Computed values

AlGa<sub>4</sub>As<sub>5</sub> (I-4), biaxial ε<sub>∥</sub> = +1%, (001) plane | r2SCAN (remark: without LO-TO splitting) | top zone-centre optical mode 348 cm-1
PtSn<sub>2</sub>VSe<sub>8</sub> (P3m1), ε = +1.6% along [0001], all other strain components zero | rVV10 | mean distance to the closest neighbouring atom 2.670 Å | shortest V nearest-neighbour distance 2.590 Å | maximum distance from V to its first-shell neighbors 2.617 Å